First-principles data

RPBE predicts that P solute atom in the Σ9 (114)/[11̄0] symmetric tilt GB of face-centred cubic Cu (1 solute atom per 1.08 nm²) (remark: only its sign in r2SCAN was checked against measurements; the fracture surfaces are metastable) has a Rice-Wang change in the work of separation per solute atom (negative if embrittling) (solute left where the cleavage finds it) of -0.41 eV.
RPBE gives Ti substituting for Si at the coincidence interface of tetragonal MoSi₂(110) with β-Si₃N₄(0001) (0.53 nm² of interface per solute atom, surface cell ratio 3:1, relative rotation 29.9°, residual Si₃N₄ strain 3.1% / 2.8%) (remark: the same calculation in r2SCAN missed its lab check; an idealized interface, with no sites tried inside the Si3N4; the fracture surfaces are metastable; includes a transfer of charge that parted faces wouldn't have) a Rice-Wang change in the work of separation per solute atom (negative if embrittling) (solute on the Si3N4 fracture surface) of 0.91 eV.